Computed values

## low-density amorphous InGaZnO4 (4.75 g/cm³), In atom (bonded to 5 O; 3.38 Å from the defect) at an O vacancy holding one H (charge +1; as H on metal; the missing O was bonded to 2 In and 1 Ga; nearest metals Ga at 1.8 Å, In at 2.3 Å, In at 2.4 Å, Ga at 3.3 Å and Zn at 3.4 Å)
r2SCAN meta-GGA results
remark: not checked against measurements; a learned potential made the glass; without the cell's charged background, about 0.2 eV higher per unit of positive charge; with the core hole its sign may differ
initial-state In 1s binding-energy shift (relative to its element's mean in the defect-free film): 0.04 eV
initial-state In 1s binding-energy shift (relative to the same atom without the defect): 0.02 eV